Calculated properties

crystal; symmetry; system; theory; remark; effective mass of electrons [m0]
brannerite-type V2CdO6; -; (010) biaxial strain, ε = +3%; AM05; -; 1.63
SnPb5S4Se2; C2/m, no. 12; +3% [010] uniaxial strain, lateral dimensions fixed; PBE; doubtful: the gap is so narrow that the bands may be inverted; 0.14
Si2N2O; Cmc2_1, no. 36; -2.4% (001) biaxial strain, out-of-plane dimension fixed; PBEsol+D3(BJ); -; 0.45
NbTaLi2O6; R3, no. 146; -1.2% strain applied along the [11-20] axis; PBEsol; -; 1.08
WMgCd2O6; I4/m, no. 87; -; LDA+U; -; 0.33
TaLi5O5; C2/m, no. 12; -; optB88-vdW; doubtful; 0.99
Ga2LuScO6; P-3m1, no. 164; -; PBE; -; 0.34
cubic SnSrO3; Pm-3m, no. 221; -; PBE; -; 0.18
Si2GeN4; P21/m; -; PBEsol; -; 0.43
TeSMo2O12; I4mm, no. 107; -; PBE; -; 1.47
AlGa3N4; Pm, no. 6; (001) biaxial strain, ε = -2.25%; PBE+D3(BJ); -; 0.22
Ga7PAs6; R3m, no. 160; (0001) biaxial strain, ε = -3.6%; PBE+D3(BJ); -; 0.05